Computed values

Task: estimate the r²SCAN+rVV10 result for Sc₃Ru₂Co (P4/mmm) (remark: doubtful: it includes the strain energy of another functional's geometry).
Answer: formation energy -0.47 eV/atom

Task: estimate the AM05 result for SrCaAuAsO₆ (Cm) (remark: doubtful: it includes the strain energy of another functional's geometry).
Answer: formation energy -1.67 eV/atom

Task: estimate the PBEsol result for ScZr₈ (I4/mmm).
Answer: formation energy 0.03 eV/atom

Task: estimate the PBEsol result for GaB₅P₆ (P3m1).
Answer: formation energy -0.29 eV/atom